DFT results

At the r2SCAN level, Ti_Y in rhombohedral AlYO3 [R32] (25% Ti) shows a computed largest gap near EF of 2.639 eV and a computed electronic gap between occupied and empty levels of 1.001 eV. According to HSE06, Pb substituting for In in Cu2InGaO4 [P-3m1] (1 in 4) has a computed largest gap near EF of 0.584 eV and a computed electronic gap between occupied and empty levels of 0.000 eV. According to PBE+D3(BJ), N_O (site 1 of 6) in rhombohedral Al2Mg3O6 [R3m] (16.7% N) has a computed largest gap near EF of 1.290 eV and a computed electronic gap between occupied and empty levels of 0.000 eV. At the PBE+D3(BJ) level, 2H-GaAgO2 shows a computed largest gap near EF of 0.762 eV and a computed electronic gap between occupied and empty levels of 0.762 eV. When GaAgO2 (α, delafossite, R-3m) is measured, the band gap is 2.38 eV. According to HSE06@PBE, v_O^{0} (next to 1 Hf and 2 Zr) in tetragonal ZrHfO4 [I-4m2] (30-atom cell) has a computed largest gap near EF of 3.898 eV and a computed electronic gap between occupied and empty levels of 2.070 eV. According to HSE06, a neutral S vacancy (site 2 of 2) in LiHS [Pcca] (48-atom cell) has a computed largest gap near EF of 4.842 eV and a computed electronic gap between occupied and empty levels of 4.842 eV. At the HSE06@PBE level, trigonal Se shows a computed largest gap near EF of 1.038 eV and a computed electronic gap between occupied and empty levels of 1.038 eV. Experiment gives it a band gap of 1.8 eV (0 K). At the HSE03 level, hexagonal MoSeTe [P-6m2] shows a computed largest gap near EF of 0.609 eV and a computed electronic gap between occupied and empty levels of 0.609 eV. At the HSE06+D3(BJ) level, a neutral Al vacancy (site 2 of 4) in CdZnAl4O8 [Cm] (28-atom cell) shows a computed largest gap near EF of 2.335 eV, a computed electronic gap between occupied and empty levels of 0.000 eV, a total spin moment ms of the cell of 2.998 μ_B and a largest on-site spin moment of 0.480 μ_B. At the HSE06@PBE level, monoclinic NbTaLiNaO6 [C2] shows a computed largest gap near EF of 5.845 eV and a computed electronic gap between occupied and empty levels of 5.845 eV. At the HSE06@PBE level, Si_i^{0} in tetragonal Ge5SiN8 [I-4] (28-atom cell) shows a computed largest gap near EF of 1.975 eV and a computed electronic gap between occupied and empty levels of 1.975 eV. At the r2SCAN level, Te_Sb in orthorhombic Mg2Na2SbAs [Pmma] (1 in 4) (remark: doubtful: the moment doesn't fit the electron count, so bands are partly filled on this k-mesh) shows a computed largest gap near EF of 1.535 eV and a computed electronic gap between occupied and empty levels of 0.000 eV.